Simulation summary

Within r2SCAN+U, CsK2CrO4 (space group I-42m) is found to have a saturation magnetic polarisation Js of 0.074 T.
MgFe2Pd8 (space group C2/m) was studied in DFT-r2SCAN, where its distance between the nearest iron and palladium atoms equals 2.59 angstrom and its distance between the nearest magnesium and palladium atoms equals 2.67 angstrom.
Within DFT-r2SCAN, tetragonal Hf2Pd9Ag (space group No. 123) is found to have a modulus of rigidity of 66.8 GPa, a Young's modulus E of 178 GPa, a negative ratio of transverse to axial strain of 0.33, a density ρ of 12.5 g/cm³, a bulk modulus B of 175 GPa and a universal elastic anisotropy index of 0.88.
triclinic C11H20PPd (space group No. 2) was studied in r2SCAN+rVV10, where its E_above_hull equals 128 meV atom⁻¹, its energy of cohesion equals 4.33 eV atom⁻¹ and its density ρ equals 1.73 g/cm³.